First-principles data

La8AgZn2 in C2/m was studied in r2SCAN, where its L* (CIELAB colour) equals 87, its CIELAB red-green coordinate a* equals -2, its b* (CIELAB color) equals 3 and its C* value in CIELAB color space equals 4.
BaZrZn4 in P6/mmm was studied in r2SCAN, where its L* (CIELAB colour) equals 78, its CIELAB red-green coordinate a* equals -2, its b* (CIELAB color) equals 2 and its C* value in CIELAB color space equals 3.
Within r2SCAN, CuZr₄P in P4/mcc is found to have a L* (CIELAB colour) of 81, a CIELAB red-green coordinate a* of -2, a b* (CIELAB color) of 7 and a C* value in CIELAB color space of 8.
ZrTaRu2 in P4/mmm was studied in r2SCAN, where its L* (CIELAB colour) equals 76, its CIELAB red-green coordinate a* equals -1, its b* (CIELAB color) equals -2 and its C* value in CIELAB color space equals 3.
Ag₅Mg₁₂La₂ in R3̄m was studied in r2SCAN, where its L* (CIELAB colour) equals 84, its CIELAB red-green coordinate a* equals 4, its b* (CIELAB color) equals 10 and its C* value in CIELAB color space equals 10.
Within r2SCAN, In₆ScLa in P4/mmm is found to have a L* (CIELAB colour) of 87, a CIELAB red-green coordinate a* of -1, a b* (CIELAB color) of 5 and a C* value in CIELAB color space of 5.
GaAg₂Sc in P6₃/mmc was studied in r2SCAN, where its L* (CIELAB colour) equals 77, its CIELAB red-green coordinate a* equals 0.00, its b* (CIELAB color) equals 0.00 and its C* value in CIELAB color space equals 0.00.
Within r2SCAN, RhNi₂Sb in P4/mmm is found to have a L* (CIELAB colour) of 84, a CIELAB red-green coordinate a* of 0.00, a b* (CIELAB color) of 6 and a C* value in CIELAB color space of 6.
Within r2SCAN, Pd2Au3In in Fddd is found to have a L* (CIELAB colour) of 79, a CIELAB red-green coordinate a* of 2, a b* (CIELAB color) of 9 and a C* value in CIELAB color space of 9.
Within r2SCAN, Sn₄GaPd₃La₂ in P4̄m2 is found to have a L* (CIELAB colour) of 78, a CIELAB red-green coordinate a* of 2, a b* (CIELAB color) of 4 and a C* value in CIELAB color space of 4.
La2IrAgGe4 in Amm2 was studied in r2SCAN, where its L* (CIELAB colour) equals 75, its CIELAB red-green coordinate a* equals 1, its b* (CIELAB color) equals 2 and its C* value in CIELAB color space equals 2.
Within r2SCAN, rock-salt GeSe is found to have a L* (CIELAB colour) of 89, a CIELAB red-green coordinate a* of -7, a b* (CIELAB color) of 4 and a C* value in CIELAB color space of 8.
Within r2SCAN, AuCu₂Y₆ in Immm is found to have a L* (CIELAB colour) of 80, a CIELAB red-green coordinate a* of 2, a b* (CIELAB color) of 2 and a C* value in CIELAB color space of 3.
Within r2SCAN, Ir₂ThGe₂ in P4/nmm is found to have a L* (CIELAB colour) of 73, a CIELAB red-green coordinate a* of 3, a b* (CIELAB color) of -3 and a C* value in CIELAB color space of 4.
LaNiB4 in I4/mmm was studied in r2SCAN, where its L* (CIELAB colour) equals 71, its CIELAB red-green coordinate a* equals 4, its b* (CIELAB color) equals 2 and its C* value in CIELAB color space equals 4.
Within r2SCAN, Sc₃S in Cmcm is found to have a L* (CIELAB colour) of 73, a CIELAB red-green coordinate a* of 2, a b* (CIELAB color) of 2 and a C* value in CIELAB color space of 3.